At the HSE06+D3 level, ScHBr2 [P63/mmc] shows an energy of formation of -1.53 eV per atom. At the DFT-r2SCAN level, YRh2Si2 [I4/mmm] shows a phonon-limited resistivity at 300 K along the best direction in r2SCAN, with any correction for spin-orbit coupling of 12.05 μΩ cm. At the DFT-r2SCAN level, LiNd6O4(BO3)3F2 [C2/c] shows a density of 5.81 g/cm³ and an energy above competing phases of -8 meV/atom. According to r2SCAN+U, huntite-type CeFe3(BO3)4 has a density of 4.40 g/cm³ and an energy above competing phases of 11 meV/atom. According to DFT-r2SCAN, Ca6MnO8 [Fm-3m] has a strength of the strongest infrared line of 2824 km/mol per formula unit, a strength per volume of all the infrared lines of 50.68 km/mol per Å³, a share of the strongest infrared line in the strength of all of 27 % and a highest vibration at Γ, without the longitudinal shift of 538 cm⁻¹. At the DFT-r2SCAN level, NbCuGa [Amm2] shows an energy of formation of -0.27 eV per atom. According to rev-vdW-DF2, HfTe4 [P4/mcc] has a net moment of 0.00 μB per atom. According to DFT-HSE06, LiTl(CN)4 [P-43m] has an energy of formation of 0.36 eV per atom.